First-principles data

Task: estimate the PBEsol+DMFT result for rhombohedral Pt2NiAl3 in R3m.
Answer: largest persistent d-electron local moment in the paramagnet 0.144 μB and maximum short-time (τ = 0) d-shell moment 1.032 μB

Q: What does DFT-r2SCAN give for Al substituting for As in Pd7ZnAs2Te2 in I4/mmm (1 in 4)?
A: The substitutional energy is 0.26 eV.